Computed values

In2Mg2La2Ba in R-3m by r²SCAN → occupation n_5s per In atom 1.4, band center ε_5s − E_F of occupied In states -5.70 eV, occupation n_5p per In atom 3.1, band center ε_5p − E_F of occupied In states -1.57 eV
La3Ag2Ga in P4/mmm by r²SCAN → occupation n_5d per La atom 2.2, band center ε_5d − E_F of occupied La states -1.79 eV, occupation n_4f per La atom 0.1, band center ε_4f − E_F of occupied La states -1.36 eV, occupation n_4d per Ag atom 9.7, band center ε_4d − E_F of occupied Ag states -5.08 eV
In2TlI3 in P21/m by r²SCAN+rVV10 → occupation n_5p per I atom 5.2, band center ε_5p − E_VBM of occupied I states -2.10 eV
BiLa3NSe in P21/m by r²SCAN+rVV10 → occupation n_5d per La atom 1.7, band center ε_5d − E_F of occupied La states -2.79 eV, occupation n_4f per La atom 0.2, band center ε_4f − E_F of occupied La states -2.31 eV, occupation n_6s per Bi atom 1.6, band center ε_6s − E_F of occupied Bi states -10.68 eV
CuLa2Sb4 in P-4m2 by r²SCAN+rVV10 → occupation n_5s per Sb atom 1.6, band center ε_5s − E_F of occupied Sb states -9.02 eV, occupation n_5p per Sb atom 3.5, band center ε_5p − E_F of occupied Sb states -2.32 eV
Ba8As5Se in I-4 by r²SCAN+rVV10 → occupation n_4p per Se atom 5.4, band center ε_4p − E_F of occupied Se states -2.28 eV
Ba2Pt6SiB in R-3m by r²SCAN → occupation n_2p per B atom 2.8, band center ε_2p − E_F of occupied B states -4.25 eV
AuTiSi2 in Cmcm by r²SCAN → occupation n_3d per Ti atom 3.1, band center ε_3d − E_F of occupied Ti states -1.92 eV, occupation n_5d per Au atom 9.5, band center ε_5d − E_F of occupied Au states -5.97 eV, occupation n_3p per Si atom 3.0, band center ε_3p − E_F of occupied Si states -4.33 eV
GaRh5Zr2 in Pbam by r²SCAN → occupation n_4p per Ga atom 2.3, band center ε_4p − E_F of occupied Ga states -3.28 eV
double perovskite IrMgGd2O6 by r²SCAN → occupation n_5d per Gd atom 1.2, band center ε_5d − E_VBM of occupied Gd states -4.41 eV, occupation n_4f per Gd atom 7.1, band center ε_4f − E_VBM of occupied Gd states -3.93 eV, occupation n_5d per Ir atom 6.7, band center ε_5d − E_VBM of occupied Ir states -3.59 eV
La2Ge2Bi in P4/mbm by r²SCAN+rVV10 → occupation n_5d per La atom 2.1, band center ε_5d − E_F of occupied La states -2.45 eV, occupation n_4f per La atom 0.2, band center ε_4f − E_F of occupied La states -1.60 eV, occupation n_4s per Ge atom 1.4, band center ε_4s − E_F of occupied Ge states -8.40 eV
Al2La6N in Fm-3m by r²SCAN → occupation n_2p per N atom 3.7, band center ε_2p − E_F of occupied N states -3.92 eV
NpUBaS6 in P-31c by r²SCAN+rVV10 → occupation n_5p per Ba atom 6.0, band center ε_5p − E_VBM of occupied Ba states -12.31 eV, occupation n_6d per U atom 2.9, occupation n_5f per U atom 2.7, band center ε_5f − E_VBM of occupied U states -1.28 eV, occupation n_6d per Np atom 2.3
GaPtY2 in P4/mmm by r²SCAN → occupation n_4d per Y atom 2.0, band center ε_4d − E_F of occupied Y states -2.61 eV, occupation n_5d per Pt atom 9.0, band center ε_5d − E_F of occupied Pt states -3.38 eV, occupation n_4s per Ga atom 1.2, band center ε_4s − E_F of occupied Ga states -6.53 eV
Fe2Pd5Pt4 in P2/m by r²SCAN → occupation n_3d per Fe atom 6.4, band center ε_3d − E_F of occupied Fe states -3.62 eV, occupation n_4d per Pd atom 9.3, band center ε_4d − E_F of occupied Pd states -2.58 eV, occupation n_5d per Pt atom 9.0, band center ε_5d − E_F of occupied Pt states -3.29 eV
RuCuGa2 in P4/mmm by r²SCAN → occupation n_4p per Ga atom 2.2, band center ε_4p − E_F of occupied Ga states -4.42 eV